First-principles data

We ran r2SCAN+rVV10 on the removal of one surface atom as SiCl2(g) on HCl-covered Si(111):H (one H atop each top-layer Si atom, 1.7 adsorbed HCl per nm²) (1.15 nm² cell) (remark: not checked against measurements; a rebuilt layer, which a real surface needn't reach; an upper bound) and found that its energy of removal at the most favourable site found, using surface ligands where any are needed is 4.72 eV.
When the removal of one surface atom as SiF4(g) on initially bare Si0.5Ge0.5(100), with buckled dimers (p(2×2)), after adsorbing 6.5 HF per nm² (1.23 nm² cell) is calculated with r2SCAN+rVV10 (remark: not checked against measurements; a rebuilt layer, which a real surface needn't reach; an upper bound; one random arrangement of the alloy), the energy of removal at the most favourable site found, using surface ligands where any are needed is 1.65 eV.
When the removal of one surface atom as H2O(g) on 7.6 HF/nm² adsorbed on hydroxylated monoclinic HfO2(001) with an initial bridging-OH coverage of 7.6 nm⁻² (1.05 nm² cell) is calculated with rev-vdW-DF2//r2SCAN+rVV10 (remark: not checked against measurements; a rebuilt layer, which a real surface needn't reach; an upper bound), the energy of removal at the most favourable site found, using surface ligands where any are needed is 0.87 eV.
We ran RPBE//r2SCAN+rVV10 on the removal of one surface atom as ZrF4(g) on rearranged form of fluorinated monoclinic ZrO2(-111), with F, after replacing 0.8 O per nm² by 2 F each (1.33 nm² cell) (remark: not checked against measurements; a rebuilt layer, which a real surface needn't reach; an upper bound) and found that its energy of removal at the most favourable site found, using surface ligands where any are needed is 0.14 eV.
We ran r2SCAN+rVV10 on the removal of one surface atom as CuBr(g) on initially clean Cu(100) after adsorption of 3.9 Br atoms per nm² (1.01 nm² cell) (remark: not checked against measurements; an upper bound) and found that its energy of removal at the most favourable site found, using surface ligands where any are needed is 4.71 eV.
When the removal of one surface atom as AlF3(g) on F-modified alpha-Al2O3(0001) carrying 15.3 bridging F per nm², after each of 4.4 O per nm² was replaced by 2 F (1.37 nm² cell) is calculated with r2SCAN+rVV10 (remark: not checked against measurements; a rebuilt layer, which a real surface needn't reach; an upper bound), the energy of removal at the most favourable site found, using surface ligands where any are needed is 3.05 eV.
We ran r2SCAN+rVV10 on the removal of one surface atom as Al(g) on initially clean Al(111) after adsorption of 29.0 H atoms per nm² (0.83 nm² cell) (remark: not checked against measurements; a rebuilt layer, which a real surface needn't reach; an upper bound) and found that its energy of removal at the most favourable site found, using surface ligands where any are needed is 3.72 eV.
When the removal of one surface atom as GeCl2(g) on bare buckled-dimer Ge(100), p(2×2) cell, following HCl adsorption to 1.6 × 10¹⁴ molecules cm⁻² (1.28 nm² cell) is calculated with HSE06//r2SCAN+rVV10 (remark: not checked against measurements; an upper bound), the energy of removal at the most favourable site found, using surface ligands where any are needed is 3.57 eV.